With rev-vdW-DF2, we obtain for the surface reaction MoO<sub>2</sub>Cl<sub>2</sub>(ads) → MoO<sub>2</sub>Cl(ads) + Cl(ads) on the Mo/N-terminated (001) plane of β-Mo<sub>2</sub>N (remark: it probably has a faster way to split) a Mo-Cl distance in the transition state (breaking bond) of 3.30 Å, a magnitude of the transition state's imaginary frequency (rigid slab) of 84 cm-1, a net Bader charge on the adsorbate in the transition state of -1.65 e and a zero-point correction to the forward barrier of -0.02 eV.
Calculations on a Ga atom (neighbours O at 1.84, 1.89 and 1.89 Å; nearest metal Ga at 3.03 Å; 1.77 Å from the defect) with the most spin in its sphere at an O vacancy (charge +1; the missing O was bonded to 3 Ga; nearest metals Ga at 1.8 Å, Ga at 1.8 Å, Ga at 2.6 Å, Ga at 3.5 Å and Ga at 3.5 Å) in amorphous Ga-Zn oxide (Ga:Zn = 2:1) with LAK on r2SCAN geometries (remark: not checked against measurements; a learned potential made the glass; the isotropic part lacks core polarization; this form is never the stable one in HSE06) yield an isotropic ⁶⁹Ga hyperfine coupling of 2447 MHz, a principal ⁶⁹Ga hyperfine value (smallest in size) of 2374 MHz, a principal ⁶⁹Ga hyperfine value (middle in size) of 2375 MHz and a principal ⁶⁹Ga hyperfine value (largest in size) of 2592 MHz.
With r2SCAN+rVV10, we obtain for Pt6 cluster on Cu(100) (lowest-energy isomer identified, without surface reaction) (remark: this method missed its lab check; a larger cell may hold a lower, longer shape; rests on an intact structure that is metastable against reacting with the surface) a binding energy per atom against isolated adatoms (positive if bound) of 0.37 eV, an energy to detach one atom as an isolated adatom of 0.34 eV, an energy per atom relative to the bulk metal of 0.34 eV, a binding energy per atom against free atoms (positive if bound) of 5.77 eV, an energy to split into adsorbed clusters of 4 and 2 atoms of 0.83 eV and an energy to split into adsorbed clusters of 3 and 3 atoms of 0.27 eV.
With PBEsol, we obtain for polar orthorhombic Hf<sub>0.5</sub>Zr<sub>0.5</sub>O<sub>2</sub> whose cation sites are 3.12% Gd and 3.12% Ga, with 1.56% of the O sites vacant to compensate (cell and ions relaxed to zero stress, single Hf<sub>15</sub>Zr<sub>15</sub>GdGaO<sub>63</sub> SQS cell) (remark: not checked against measurements) a lattice constant a of 5.239 Å, a lattice constant b of 5.044 Å and a lattice constant c of 5.072 Å.